Computed values

Q: What does rev-vdW-DF2 give for ZrHfNbN$_{3}$ (P3m1) ((0001) in-plane biaxial strain of -2.25%)?
A: The average DOS within approximately ±0.2 eV of the Fermi level is 0.342 states/eV per atom and the mean biaxial stress (tension positive) is -10.42 GPa.

Q: What does PET-OMat-S (machine-learned potential) give for Ga2AlPSb2 (P3m1)?
A: The lowest optical phonon frequency at Γ (imaginary shown as negative) is 39.75 1/cm, the lattice thermal conductivity (κ$_{xx}$ + κ$_{yy}$ + κ$_{zz}$)/3 at 300 K is 15.63 W/mK, the κ$_{L}$ perpendicular to c at 300 K is 16.60 W/mK, the lattice contribution to the c-axis thermal conductivity at 300 K is 13.68 W/mK and the Tr(κ$_{L}$)/3 at 300 K with zero isotopic mass variance is 15.84 W/mK.

Task: estimate the r2SCAN result for Ta$_{4}$WCr (P4/mmm).
Answer: lowest optical phonon frequency at Γ (imaginary shown as negative) 29.92 1/cm

Task: estimate the HSE06 result for VTa$_{5}$Pt$_{2}$ (P$\bar{4}$m2).
Answer: calculated electronic band gap 0.00 eV

Q: What does PBEsol give for CsSiS$_{3}$ (P$\bar{1}$) (-1.5% strain applied along the [100] axis)?
A: The E(ε) − E(0) is 1.484 meV atom⁻¹ and the uniaxial stress (tension positive) is -1.155 GPa.

Q: What does MS-PBEl give for TaTiPd$_{2}$Cu$_{2}$Al$_{2}$ (P$\bar{4}$m2)?
A: The average DOS within approximately ±0.2 eV of the Fermi level is 0.267 states/eV per atom.

Task: estimate the WC result for Au$_{2}$AgZn (P4mm).
Answer: average DOS within approximately ±0.2 eV of the Fermi level 0.270 states/eV per atom and average v$_{F}$ 11.33 10⁵ m/s

Q: What does PBEsol give for Mg$_{2}$Si$_{2}$As$_{3}$P (C2)?
A: The conduction-band effective mass is 0.34 m_0.

Task: estimate the r2SCAN+D3(BJ) result for AlZn$_{2}$SbSO$_{5}$ (P1) (remark: doubtful: it includes the strain energy of another functional's geometry).
Answer: E$_{f}$ -1.72 eV atom⁻¹

Task: estimate the LDA result for PdZn2 (P4/mmm) (remark: doubtful: it includes the strain energy of another functional's geometry).
Answer: E$_{f}$ -0.31 eV atom⁻¹

Q: What does PBEsol give for Sn$_{2}$GePb$_{5}$ (Cmm2) ((001) in-plane biaxial strain of +3%) (remark: without LO-TO splitting)?
A: The highest phonon wavenumber at q = 0 (without LO–TO splitting) is 180 1/cm.

Task: estimate the MS2 result for PdCu$_{2}$Ag (P4/mmm) (in the PdCu$_{2}$In lattice) (remark: doubtful).
Answer: average DOS within approximately ±0.2 eV of the Fermi level 0.320 states/eV per atom

Task: estimate the BEEF-vdW result for Pb$_{2}$CdSe$_{2}$Te (P3m1).
Answer: conduction-band effective mass 0.21 m_0

Q: What does HSE06 give for Be$_{2}$Ti (P6/mmm)?
A: The E$_{f}$ is -0.18 eV atom⁻¹.

Task: estimate the MACE-MPA-0 (machine-learned potential) result for BaZnGe (P6$_{3}$/mmc) (+2.4% (0001) biaxial strain, out-of-plane dimension fixed) (remark: without LO-TO splitting).
Answer: highest phonon wavenumber at q = 0 (without LO–TO splitting) 141 1/cm

Q: What does r2SCAN give for CaMg$_{2}$H$_{6}$ (P4/mmm) ((110) in-plane biaxial strain of +0.8%)?
A: The calculated electronic band gap is 2.89 eV.

Q: What does HSE06 give for Sr$_{2}$BN$_{2}$H (R$\bar{3}$m)?
A: The E$_{f}$ is -0.97 eV atom⁻¹.

Task: estimate the HSE06 result for Au4Ca4BiSb3 (P-43m).
Answer: bulk modulus B 61 GPa

Q: What does PBEsol give for Sr$_{2}$MnO$_{3}$ (Immm) (+1% [010] uniaxial strain, lateral dimensions fixed)?
A: The average DOS within approximately ±0.2 eV of the Fermi level is 0.189 states/eV per atom, the spin polarization near the Fermi level is -22.08 %, the largest on-site spin moment is 2.794 μ_B, the E(ε) − E(0) is 1.075 meV atom⁻¹ and the uniaxial stress (tension positive) is 2.171 GPa.

Task: estimate the HSE06 result for Mg$_{2}$Sc$_{6}$O (Fm$\bar{3}$m) (remark: without LO-TO splitting).
Answer: highest phonon wavenumber at q = 0 (without LO–TO splitting) 346 1/cm

Q: What does PBEsol give for Cd2SnHgS2Te2 (Cm)?
A: The E$_{f}$ is -0.27 eV atom⁻¹.

Q: What does LDA give for VRhGe (F$\bar{4}$3m)?
A: The G$_{H}$ is 63.73 GPa, the E$_{Hill}$ is 172.7 GPa, the elastic constant C$_{11}$ is 258.6 GPa, the elastic constant C$_{12}$ is 167.9 GPa and the elastic constant C$_{44}$ is 80.05 GPa.

Q: What does PBEsol+SOC give for Mn$_{2}$OsSi (Pmmm) ((100) in-plane biaxial strain of -1.2%) (remark: doubtful)?
A: The average DOS within approximately ±0.2 eV of the Fermi level is 0.639 states/eV per atom, the largest on-site spin moment is 2.605 μ_B and the highest atom-resolved orbital moment m$_{L}$ in absolute value is 0.043 μ_B.

Task: estimate the PET-MAD-S 1.6 (machine-learned potential) result for Zn2YSi2 (P4/mmm).
Answer: V/N 17.2 Å³/atom